Simulation summary

compound	space group	case	method	cell length a [angstrom]	average nearest-neighbor distance at the 4-coordinate dopant site [angstrom]	relative variation of the volume per atom [%]
zinc-blende GaP	F-43m	Ge substituting for Ga, 12.5% Ge	r2SCAN meta-GGA	5.466	2.402	0.812